Compound	Space group	Functional	Remark	Average electron effective mass [m_e]
triclinic Ca1 Na2 O4 Zr1	P-1, No. 2	GGA-PBEsol	doubtful	1.34